Simulation summary

TASK on r²SCAN geometries run on heavily doped GaSb (F-43m) with 1.56% substitution of Ga by Si ([Si] = 2.7×10²⁰ cm⁻³), periodic array of neutral dopants, at the undoped r2SCAN+rVV10 lattice, no spin-orbit coupling (remark: not checked against measurements; the sampled k-points may miss some valleys) finished: Fermi energy measured from the bottom of the conduction band in the dopant-free host with as many added electrons and a uniform neutralizing background = 0.427 eV
TASK on r²SCAN geometries run on Zn2SnO4 (P4122) with substitutional F_O on 1.56% of O sites, 7.7×10²⁰ /cm³, periodic array of neutral dopants, site beside 3 Zn and 1 Sn, at the undoped r2SCAN lattice, site symmetry 1, no spin-orbit coupling (remark: not checked against measurements; another form is close in energy, and other methods may prefer it) finished: Fermi level position above the CBM = 0.879 eV
DFT (r2SCAN) run on Si3Ge (P-4m2) with Bi on 1.04% of the Si sites (3.8×10²⁰ cm⁻³), ordered alloy, periodic array of neutral dopants, site beside 2 Si and 2 Ge, at the undoped r2SCAN lattice, site symmetry mm2, no spin-orbit coupling (remark: not checked against measurements; another form is close in energy, and other methods may prefer it; the sampled k-points may miss some valleys) finished: Fermi level position above the CBM = 0.284 eV
DFT (r2SCAN) run on S-doped cubic BN (F-43m) with 3.12% of the N sites substituted (2.7×10²¹ cm⁻³), periodic array of neutral dopants, at the undoped r2SCAN lattice, no spin-orbit coupling (remark: not checked against measurements) finished: Fermi level position above the CBM = 0.704 eV